First-principles data

1. InAs/AlGaSb (43.75% Al) heterostructure on Al0.4375Ga0.5625Sb(001): HSE06 + spin-orbit coupling conduction band lineup (Al0.4375Ga0.5625Sb measured from InAs) 1.256 eV, valence band lineup (InAs measured from Al0.4375Ga0.5625Sb) -0.358 eV, computed E_g(InAs) 0.227 eV, computed E_g(Al0.4375Ga0.5625Sb) 1.125 eV
2. GaAs/AlAs0.625P0.0625Sb0.3125 heterostructure on GaAs(001): HSE06 + spin-orbit coupling conduction band lineup (AlAs0.625P0.0625Sb0.3125 measured from GaAs) -0.003 eV, valence band lineup (GaAs measured from AlAs0.625P0.0625Sb0.3125) 0.047 eV, computed E_g(GaAs) 1.304 eV, computed E_g(AlAs0.625P0.0625Sb0.3125) 1.348 eV